r2SCAN meta-GGA gives Ga3O7P (R3m, rhombohedral) a density of 4.81 g/cm³, an energy above competing phases of -2 meV/atom and a cohesive energy of 5.10 eV/atom. In experiments on Ga3O7P (R3m), the density is 4.843 g/cm³ (trigonal, calculated from X-ray cell).
r2SCAN meta-GGA predicts that Ag2CsSe2 (I4/mmm, tetragonal) has a density of 5.99 g/cm³, an energy above competing phases of 39 meV/atom and a states at Fermi level of 0.67 per eV per atom.
r²SCAN+rVV10 predicts that BiLiSr4Te3 (Pbcm, orthorhombic) has a density of 5.04 g/cm³, an energy above competing phases of 39 meV/atom and a cohesive energy of 3.81 eV/atom.
r2SCAN meta-GGA predicts that MoN4Sc2 (Pnma, orthorhombic) has a density of 4.43 g/cm³, an energy above competing phases of 54 meV/atom and a cohesive energy of 6.07 eV/atom.
r2SCAN meta-GGA gives Pb2Si2O7 (C2) a density of 6.59 g/cm³, an energy above competing phases of 62 meV/atom and a cohesive energy of 5.27 eV/atom.
r²SCAN+rVV10 gives BiMgSbO6 (P321) a density of 7.10 g/cm³, an energy above competing phases of 26 meV/atom and a cohesive energy of 4.42 eV/atom.
r2SCAN meta-GGA gives La8Pt8H (Cmm2) (no spin) a density of 10.93 g/cm³, a cohesive energy of 5.87 eV/atom and a states at Fermi level of 0.654 per eV per atom.
r2SCAN meta-GGA gives BiCo2Fe2Ga (P-6, hexagonal) a density of 8.85 g/cm³, an energy above competing phases of 269 meV/atom, a cohesive energy of 3.90 eV/atom and a states at Fermi level of 0.40 per eV per atom.
r²SCAN+U predicts that FeNi31O32 (Pm-3m, cubic) has a density of 6.75 g/cm³.
r2SCAN meta-GGA gives Pd3Hg (I4/mmm) a density of 13.39 g/cm³, an energy above competing phases of 9 meV/atom, a cohesive energy of 3.35 eV/atom and a states at Fermi level of 0.99 per eV per atom.
r²SCAN+rVV10 predicts that O24Ra7Ti8 (Pm-3m, cubic) has a density of 7.50 g/cm³, an energy above competing phases of 105 meV/atom, a cohesive energy of 6.25 eV/atom and a states at Fermi level of 0.44 per eV per atom.
r2SCAN meta-GGA gives AuPdSb3 (Pm, monoclinic) a density of 9.41 g/cm³, an energy above competing phases of 131 meV/atom, a cohesive energy of 3.13 eV/atom and a states at Fermi level of 0.42 per eV per atom.
r²SCAN+rVV10 predicts that La3WO6Cl3 (P63/m) has a density of 6.43 g/cm³, an energy above competing phases of -54 meV/atom and a cohesive energy of 6.53 eV/atom.
r2SCAN meta-GGA gives Au2BaSn (P6_3/mmc, hexagonal) a density of 9.67 g/cm³, an energy above competing phases of 96 meV/atom, a cohesive energy of 3.65 eV/atom and a states at Fermi level of 0.40 per eV per atom.
r²SCAN+rVV10 predicts that As3Hf3K2P4Pd9 (P2_1/m, monoclinic) has a density of 8.95 g/cm³, an energy above competing phases of 33 meV/atom, a cohesive energy of 4.81 eV/atom and a states at Fermi level of 0.49 per eV per atom.
r2SCAN meta-GGA gives Ba2SrO2(O2) (P4/nmm) a density of 5.54 g/cm³, an energy above competing phases of 36 meV/atom and a cohesive energy of 4.96 eV/atom.
r2SCAN meta-GGA predicts that V6CN (P312) has a density of 5.99 g/cm³, an energy above competing phases of 92 meV/atom, a cohesive energy of 5.60 eV/atom and a states at Fermi level of 1.07 per eV per atom.
r2SCAN meta-GGA predicts that AgTaF6 (silver hexafluorotantalate) (P4_2/mcm, tetragonal) has a density of 5.69 g/cm³, an energy above competing phases of -41 meV/atom and a cohesive energy of 4.98 eV/atom.
r²SCAN+rVV10 predicts that In4Rb2Se7 (P31c, trigonal) has a density of 4.48 g/cm³, an energy above competing phases of 63 meV/atom and a cohesive energy of 3.29 eV/atom.
r²SCAN+rVV10 predicts that CuTe (P63mc) has a density of 6.51 g/cm³, an energy above competing phases of 52 meV/atom, a cohesive energy of 3.34 eV/atom and a states at Fermi level of 0.64 per eV per atom. In the lab, CuTe (Pmmn) shows a cohesive energy of 578 kJ/mol (heats of formation). In the lab, CuTe (orthorhombic, Pmmn) shows a density of 7.09 g/cm³ (298 K).
r²SCAN+rVV10 predicts that Au (gold) (P6_3/mmc, hexagonal) has a density of 17.22 g/cm³, an energy above competing phases of 104 meV/atom, a cohesive energy of 3.71 eV/atom and a states at Fermi level of 0.28 per eV per atom. Experimentally, Au (Fm-3m) has a density of 19.32 g/cm³ (cast) and a cohesive energy of 368.2 kJ/mol (heat of sublimation).
r²SCAN+rVV10 gives Tl15Sr16AuBr32Cl16 (P1) a density of 4.90 g/cm³ and a cohesive energy of 3.65 eV/atom.
r2SCAN meta-GGA predicts that ZrO2 (Pbcn) has a density of 5.48 g/cm³, an energy above competing phases of 41 meV/atom and a cohesive energy of 7.49 eV/atom. Measurements on ZrO2 (baddeleyite, P21/c) find a density of 5.7 g/cm³ (specific gravity). Measurements on ZrO2 (phase not stated) find a cohesive energy of 7.573 eV per atom (heats of formation).
r²SCAN+rVV10 gives Tl2Se (P63/mmc) a density of 8.46 g/cm³, an energy above competing phases of 17 meV/atom, a cohesive energy of 2.88 eV/atom and a states at Fermi level of 0.04 per eV per atom. Experimentally, Tl2Se (phase not stated) has a density of 9.05 g/cm³ (298 K) and a cohesive energy of 2.37 eV per atom (heats of formation).
r2SCAN meta-GGA predicts that BaCuSe3Y (Pnma, orthorhombic) has a density of 5.42 g/cm³, an energy above competing phases of 34 meV/atom and a cohesive energy of 4.75 eV/atom.
r²SCAN+rVV10 predicts that Na5SbSe8W (P-4, tetragonal) has a density of 4.33 g/cm³, an energy above competing phases of 36 meV/atom and a cohesive energy of 3.38 eV/atom.
r2SCAN meta-GGA predicts that O56Sc15Si15SnY (P1, triclinic) has a density of 4.43 g/cm³, an energy above competing phases of 84 meV/atom and a cohesive energy of 6.69 eV/atom.
r2SCAN meta-GGA predicts that K3LiO32Pd24Pr4 (Imm2, orthorhombic) has a density of 7.87 g/cm³ and an energy above competing phases of 3 meV/atom.
r2SCAN meta-GGA predicts that rock-salt hafnium nitride (Fm-3m, cubic) has a density of 13.82 g/cm³, an energy above competing phases of 38 meV/atom, a cohesive energy of 7.52 eV/atom and a states at Fermi level of 0.30 per eV per atom. Experiment gives it a density of 13.84 g/cm³ (cubic, theoretical) and a cohesive energy of 371 kcal/mol.
r2SCAN meta-GGA gives K2LiV5O14·5H2O (P-1, triclinic) a density of 2.77 g/cm³, an energy above competing phases of 6 meV/atom and a cohesive energy of 4.74 eV/atom.
r2SCAN meta-GGA predicts that Cs2SiTe3 (C2/m, monoclinic) has a density of 4.06 g/cm³, an energy above competing phases of -7 meV/atom and a cohesive energy of 3.00 eV/atom.
r2SCAN meta-GGA predicts that Eu3GaO (Pm-3m, cubic) has a density of 7.43 g/cm³, an energy above competing phases of 25 meV/atom, a cohesive energy of 3.89 eV/atom and a states at Fermi level of 1.71 per eV per atom.